Simulation summary

Crystal; Symmetry; Case; Theory; Remark; Result
TmTh2Pt2AgSn3; P3m1; temperature: 300, carriers: holes, doping: 19; r²SCAN; 4f levels left out; "AMSET p-type PF_best/PF_worst at room temperature and the optimal doping for the best axis 1.3; dimensionless figure of merit at room temperature, optimized over hole concentration, for an assumed phonon thermal conductivity 0.77; hole deformation potential Ξ_h 3.2 eV; ion-clamped dielectric constant passed to AMSET 22.5"
orthorhombic Mg2WO5; Cmcm; temperature: 300, carriers: holes, doping: 19; r²SCAN; -; "AMSET p-type PF_best/PF_worst at room temperature and the optimal doping for the best axis 7.4; dimensionless figure of merit at room temperature, optimized over hole concentration, for an assumed phonon thermal conductivity 0.15; hole deformation potential Ξ_h 1.3 eV; ion-clamped dielectric constant passed to AMSET 3.9; effective polar-mode energy E_po 63 meV"
zincblende BN; -; temperature: 300, carriers: holes, doping: 19; r²SCAN; -; "AMSET p-type PF_best/PF_worst at room temperature and the optimal doping for the best axis 1.0; dimensionless figure of merit at room temperature, optimized over hole concentration, for an assumed phonon thermal conductivity 0.88; hole deformation potential Ξ_h 4.1 eV; ion-clamped dielectric constant passed to AMSET 4.5; low-frequency dielectric constant used as input to AMSET 6.9"
monoclinic RuInGa2; P21/c; temperature: 300, carriers: holes, doping: 19; r²SCAN; -; "AMSET p-type PF_best/PF_worst at room temperature and the optimal doping for the best axis 2.3; dimensionless figure of merit at room temperature, optimized over hole concentration, for an assumed phonon thermal conductivity 0.53; hole deformation potential Ξ_h 1.6 eV; ion-clamped dielectric constant passed to AMSET 19.1"
Rb4Au3Br; Im-3m; temperature: 300, carriers: holes, doping: 19; r²SCAN; -; "AMSET p-type PF_best/PF_worst at room temperature and the optimal doping for the best axis 1.0; dimensionless figure of merit at room temperature, optimized over hole concentration, for an assumed phonon thermal conductivity 0.09; hole deformation potential Ξ_h 1.0 eV; ion-clamped dielectric constant passed to AMSET 4.5; low-frequency dielectric constant used as input to AMSET 8.2"
OsIrAlSi3; Aea2; temperature: 300, carriers: holes, doping: 19; r²SCAN; -; "AMSET p-type PF_best/PF_worst at room temperature and the optimal doping for the best axis 1.8; dimensionless figure of merit at room temperature, optimized over hole concentration, for an assumed phonon thermal conductivity 0.45; hole deformation potential Ξ_h 2.4 eV; ion-clamped dielectric constant passed to AMSET 16.8; low-frequency dielectric constant used as input to AMSET 30.6"